monoclinic CsC$_2$O$_2$ (C2/m), -2.4% [010] uniaxial strain; GGA-PBEsol; static permittivity 6.5
monoclinic Pb$_2$KRbS$_3$ (Cm); WC; volume 32.7 Å³ per atom
NaFeS3 (R-3); LMBJ; calculated band gap 0.00 eV
MnPt5 (Cmmm); MACE-MPA-0 (machine-learned potential); lowest optical phonon at the zone centre (negative if imaginary) 85.61 cm⁻¹
tetragonal Ir$_5$TiP (P4/mmm); r2SCAN meta-GGA; lowest optical phonon at the zone centre (negative if imaginary) 104.9 cm⁻¹
tetragonal lanthanum oxyselenide (La$_2$O$_2$Se) (I4/mmm), (001) biaxial strain, ε = +1%; GGA-PBEsol; lowest optical phonon at the zone centre (negative if imaginary) 69.62 cm⁻¹; mean lattice thermal conductivity at 300 K 7.393 W/(m K); lattice thermal conductivity across the c axis at 300 K 9.208 W/(m K); lattice thermal conductivity along the c axis at 300 K 3.762 W/(m K); mean lattice thermal conductivity at 300 K with a single isotope of each element 7.524 W/(m K)
trigonal GaIn$_5$P$_5$As (P3m1), (11$\bar{2}$0) biaxial strain, ε = +2%; PBEsol0; calculated band gap 1.23 eV
trigonal La$_2$N (P$\bar{3}$m1); optB88-vdW; density of states within about 0.2 eV of the Fermi level 0.954 states/eV per atom; mean Fermi velocity 3.302 10⁵ m/s
rhombohedral GaIn$_4$AsSb$_4$ (R3m); r2SCAN meta-GGA; lattice constant a 4.516 Å; lattice constant c 55.37 Å; density 5.557 g/cm³; mean distance to the nearest neighbour 2.726 Å; shortest distance from As to its first shell of neighbours 2.648 Å; longest distance from As to its first shell of neighbours 2.724 Å
CdY2Ag (P4/mmm), -1.2% biaxial strain in the (001) plane; HSE06 hybrid DFT; density of states within about 0.2 eV of the Fermi level 0.653 states/eV per atom; mean Fermi velocity 4.722 10⁵ m/s; energy relative to the unstrained cell 2.813 meV/atom; mean in-plane stress, positive in tension -1.087 GPa
tetragonal ordered Ga$_{0.4}$Al$_{0.6}$N (I4/mmm); GGA-PBEsol; volume 8.8 Å³ per atom
LiF (Fm-3m), +0.8% biaxial strain in the (110) plane; PET-OMat-S (machine-learned potential); energy relative to the unstrained cell 0.473 meV/atom; mean in-plane stress, positive in tension 1.111 GPa